Computed values

* CoGeTeO6 [P-31c]: r²SCAN+U quadrupole coupling size (O) 7.34 MHz, highest NQR line (O) 2.06 MHz
* KNaWBr6 [P-31c]: r²SCAN+U+rVV10 quadrupole coupling size (Br) 214 MHz, highest NQR line (Br) 108 MHz
* tetragonal SrCaPd$_5$As$_2$ [P4/mmm, #123]: r2SCAN meta-GGA quadrupole coupling size (Ca) 0.774 MHz, highest NQR line (Ca) 0.166 MHz, field gradient Vzz (As) 15.4 ×10²¹ V/m², field gradient's asymmetry (As) 0.00, quadrupole coupling size (As) 116 MHz, highest NQR line (As) 57.9 MHz
* Gd3Ni6Ga2 [Im-3m]: r2SCAN meta-GGA quadrupole coupling size (Ni) 10.9 MHz, highest NQR line (Ni) 5.47 MHz, field gradient Vzz (Ga) 5.65 ×10²¹ V/m², field gradient's asymmetry (Ga) 0.00, quadrupole coupling size (Ga) 23.3 MHz, highest NQR line (Ga) 11.7 MHz
* cubic Y$_4$ZnBi [F$\bar{4}$3m, #216]: r2SCAN meta-GGA quadrupole coupling size (Bi) 278 MHz, highest NQR line (Bi) 46.3 MHz
* tetragonal InRuSbO$_6$ [P4$_2$nm, #102]: r2SCAN meta-GGA quadrupole coupling size (Ru) 200 MHz, highest NQR line (Ru) 59.7 MHz, field gradient Vzz (Sb) 6.73 ×10²¹ V/m², field gradient's asymmetry (Sb) 0.22, quadrupole coupling size (Sb) 88.4 MHz, highest NQR line (Sb) 26.3 MHz
* tetragonal Rb$_2$AlH$_5$ [P4/mmm, #123]: r2SCAN meta-GGA quadrupole coupling size (Al) 13.0 MHz, highest NQR line (Al) 3.91 MHz
* CoZr3S6 [R-3]: r2SCAN meta-GGA quadrupole coupling size (S) 5.05 MHz, highest NQR line (S) 2.62 MHz